First-principles data

Task: estimate the DFT (PBEsol) result for rhombohedral BiAlO3 [R3c] (at 2.5 GPa).
Answer: atomic volume 10.9 Å^3/atom

Q: What does rev-vdW-DF2 give for SnMgO2 [Imma] (+2% biaxial strain in the (001) plane)?
A: The atomic volume is 17.2 Å^3/atom.

Task: estimate the SevenNet-l3i5 (machine-learned potential) result for Ga4Sb3N [P-43m].
Answer: atomic volume 23.5 Å^3/atom

Q: What does r2SCAN meta-GGA give for GaVC2 [P3m1] (+1.5% uniaxial strain along [0001]) (remark: doubtful: it relaxed to a cell whose proportions differ from the given one's by over 8%)?
A: The atomic volume is 12.1 Å^3/atom.